Q: What does HSE06 hybrid DFT give for an As dangling bond backed by one each of As, Ga and In, with a SH group added, near the interface of Al2O3 on As-terminated In0.5Ga0.5As(001) (0.9 Å into the In0.5Ga0.5As from interface 1, the upper As-terminated (001) face of In0.5Ga0.5As against Al2O3) (remark: one site in one model; one charge is only metastable; a lower structure may be missing; the passivant also bonds to other atoms; the passivant doesn't stay bonded at the defect; the defect moves or rebonds away from this site; this method missed its lab check)?
A: The transition level above valence band of In0.5Ga0.5As (0/-1) is 0.80 eV and the transition level above valence band of In0.5Ga0.5As (0/-2) is 0.68 eV.

Task: estimate the r2SCAN meta-GGA result for V_Ga close to the coherent In0.5Ga0.5As/InP(001) heterointerface, In0.5Ga0.5As strained to InP (8.1 Å into the In0.5Ga0.5As from interface 1, at a site bonded to 4 As) (remark: one site in one model; a metastable level in HSE06; a broken-symmetry spin state; the same calculation in HSE06 missed its lab check).
Answer: transition level above valence band of In0.5Ga0.5As (-1/-2) 0.05 eV